Simulation summary

According to r²SCAN, zinc impurity at the (20-21)[1-210] symmetric tilt boundary in hexagonal close-packed ruthenium (substitutional at a Ru site 1.2 Å from the GB plane, one solute per 0.72 nm²) (remark: this method missed its lab check) has an energy change on moving the solute from a substitutional site in bulk Ru to the segregation site of -0.39 eV.
According to r²SCAN, aluminum at the coincidence-lattice interface of ruthenium (0001) with the nitrogen-terminated (111) face of TiN (substitutional at the most loosely packed Ru site, 1.01 nm² per solute, 16:13 supercell matching, rotation 13.9°, in-plane strain in TiN of 0.3% and 0.3%) (remark: not checked against measurements; an idealized interface, with no sites tried inside the TiN) has an energy change on moving the solute from a substitutional site in bulk Ru to the segregation site of -0.26 eV.